First-principles data

DD-PBE0 on r²SCAN geometries gives an interstitial Co in phosphosilicate glass, one P to every eight Si (charge state -1, E$_{F}$ at midgap, averaged over the lowest-energy site of each cell) (remark: not checked against measurements; the glass is a bond-switching model) a solution energy (against a free Co atom) of 1.34 eV. r²SCAN ΔSCF gives a Zn atom (neighbours O at 1.93, 2.02 and 2.08 Å; H at 1.73 Å; nearest metal In at 3.09 Å; 1.73 Å from the defect) at an O vacancy holding one H (charge +1; as H on metal; the missing O was bonded to 2 In and 2 Zn; nearest metals Zn at 1.9 Å, In at 2.2 Å, In at 2.3 Å, Zn at 2.7 Å and In at 3.8 Å) in amorphous oxide of In and Zn in the atomic ratio 5:1 (remark: not checked against measurements; a learned potential made the glass; without the cell's charged background, about 0.2 eV higher per unit of positive charge) a core-level Zn 2p binding-energy shift (relative to its element's mean in the defect-free film) of 0.30 eV. DFT-HSE06 predicts that Ti incorporated on the Zr sublattice neighboring C incorporated on the O sublattice in monoclinic zirconium(IV) oxide (space group No. 14) (charge -1, spin 1/2, on the O site with 4 Zr at a mean 2.21 Å, about C1 symmetry, nucleus: O with 3 Zr at 2.12 to 2.21 Å and 1 Ti at 2.32 Å, 2.57 Å from the atom with the most spin) (remark: this charge is never the stable one) has a net p spin on the atom (in its PAW sphere) of 0.046 electrons. binary-encounter-Bethe (BEB) theory on G0W0 levels//ωB97X-D3(BJ) gives gaseous WH6 (name: tungsten hexahydride) (remark: not checked against measurements) a total electron-impact ionization cross section at 12 eV of 0.242 Å², a total electron-impact ionization cross section at 15 eV of 1.80 Å², a total electron-impact ionization cross section at 20 eV of 4.26 Å², a total electron-impact ionization cross section at 30 eV of 7.03 Å², a total electron-impact ionization cross section at 50 eV of 8.67 Å² and a total electron-impact ionization cross section at 70 eV of 8.80 Å². ωB97X-D3(BJ) predicts that In(CH₃)₃ + (CH₃)₂NNH₂ → In(CH₃N(CH₃)NH)(CH₃)₂ + CH₄ (protonolysis, gas phase) has a In-C distance (reacting bond in the first reactant) of 2.15 Å, a In-C Mayer bond order (reacting bond in the first reactant) of 1.03, a Hirshfeld charge on the In in the first reactant of 0.60 e, a H-N distance (reacting bond in the second reactant) of 1.01 Å and a H-N Mayer bond order (reacting bond in the second reactant) of 0.99. DFT-r2SCAN gives Ru incorporated on the Si sublattice in zirconium disilicide (space group No. 63) (most stable of the symmetry-inequivalent sites) a Bader charge of Ru of -0.82 e, a magnetic moment of Ru of 0 μB, a relaxation volume of 1.4 Å³, a shortest Ru-Si distance of 2.53 Å and a shortest Ru-Zr distance of 2.83 Å. rev-vdW-DF2 gives the band of the W-F stretch of F bonded to W (one mode per cell) at the reacting site before the step WF5* → WF4* + F* (earlier: WF6 dissociates at its bond to F) on bare Ru(0001) (1.0 nm² cell) a mean length of the stretching bonds of 1.861 Å. rev-vdW-DF2 gives an ordered monolayer of the phosphonic acid C10H6F17O3P (R-PO(OH)2 → RPO3* + H2, R = 1H,1H,2H,2H-perfluorodecyl) on bare Ag(111) (3.47 molecules per nm², 1 per cell) (remark: not checked against measurements) a reaction energy per molecule (from the uncoated surface and the gas, negative if favourable) of -0.54 eV, a reaction energy per area (from the uncoated surface and the gas, negative if favourable) of -1.9 eV/nm² and a work function of the uncoated surface of 4.76 eV. DFT-r2SCAN predicts that MgZnO$_{2}$:F (Pmc2₁, No. 26) with F substituting for 1.56% of the O (6.6×10²⁰ cm⁻³) (ordered alloy, periodic array of neutral dopants, site beside 2 Mg and 2 Zn, at the undoped r2SCAN lattice, site symmetry m, no spin-orbit coupling) (remark: not checked against measurements; another form is close in energy, and other methods may prefer it) has a Fermi level above the conduction band edge of 0.738 eV. DD-PBE0 on HSE06 geometries gives the Al vacancy neighboring Ga incorporated on the Al sublattice in w-aluminium nitride (charge 0, spin 3/2, about Cs symmetry, nucleus: N with 2 Al at 1.86 Å and 1 Ga at 1.92 Å, 3.44 Å from the atom with the most spin) an isotropic ¹⁴N hyperfine coupling a of 11.5 MHz, an axial ¹⁴N hyperfine coupling b (A∥ = a + 2b) of 10.7 MHz, a quadrupole coupling eQVzz/h of ¹⁴N of 4.19 MHz and a net spin on the atom (in its Voronoi cell) of 0.695 electrons. rev-vdW-DF2 on r²SCAN+rVV10 geometries gives the reaction La-O + H2 → La-H + H-O of one molecule with one La-O bond in vitreous LaAlO$_{3}$ (for one 2.4 Å bond chosen for a low-energy transition state, attacked La bonded to 7 O, leaving O bonded to 1 Al and 2 La at 102° and 125° to that bond) (remark: not checked against measurements; a learned potential made the glass; the search is unsure in glasses with a metal) an energy of the molecule beside the bond before it reacts (relative to the free gas and the empty glass) of 0.37 eV. HSE06 on r²SCAN+rVV10 geometries gives wurtzite-structure GaN containing 4.17 at.% strontium and 4.17 at.% germanium relative to total cations (0 GPa, one Ga$_{44}$Sr$_{2}$Ge$_{2}$N$_{48}$ quasirandom supercell, spatially uniform +P to −P switching through P6_3/mmc) (remark: not checked against measurements) a switching barrier of 482.6 meV per formula unit. r²SCAN+rVV10 gives HfO$_{2}$ with the monoclinic P21/c structure, Gd acceptors on 6.25% of the cation sublattice, O-site vacancies (1.56%) providing charge compensation (-2% biaxial strain relative to the polar phase's (111) plane, lowest-energy orientation for this phase, one Hf$_{30}$Gd$_{2}$O$_{63}$ SQS cell) (remark: not checked against measurements; the monoclinic phase is strongly distorted) an energy relative to the polar Pca21 film of 3.5 meV per formula unit. PBEsol on HSE06 geometries gives Ti incorporated on the Si sublattice neighboring a Si antisite on the N site in beta-trisilicon tetranitride (charge 0, spin 1/2, on the N site with 3 Si at a mean 1.73 Å, about Cs symmetry, nucleus: Si with 3 N at 1.73 to 1.82 Å and 1 Ti at 2.32 Å, 2.32 Å from the atom with the most spin) a net spin on the atom (in its Voronoi cell) of 0.040 electrons. DFT-HSE06 gives the O vacancy neighboring Si incorporated on the La sublattice in hexagonal lanthanum sesquioxide (space group No. 164) (charge 0, spin 1/2, on the O site with 4 La at a mean 2.39 Å, about Cs symmetry, nucleus: La with 7 O at 2.36 to 2.77 Å, 3.99 Å from the atom with the most spin, mean of 2 alike) (remark: hardly checked against measurements for such a metal; this charge is never the stable one; the orbital term is left out, and may be large; the isotropic part lacks core polarization) a principal ¹³⁹La hyperfine value (smallest in size) of 6.41 MHz, a principal ¹³⁹La hyperfine value (middle in size) of 6.74 MHz and a principal ¹³⁹La hyperfine value (largest in size) of 7.29 MHz. r²SCAN+rVV10//rev-vdW-DF2 gives BH$_{3}$* → BH$_{2}$* + H* on Rh(111) already carrying 11.9 × 10¹⁴ F adatoms/cm² (surface cell area 1.01 nm²) (remark: the same calculation in rev-vdW-DF2 missed its lab check on clean surfaces' barriers; any barrier to entering the layer is left out; the slab's lower magnetic state isn't used) an energy of the transition state relative to the gas-phase reactant of -1.02 eV.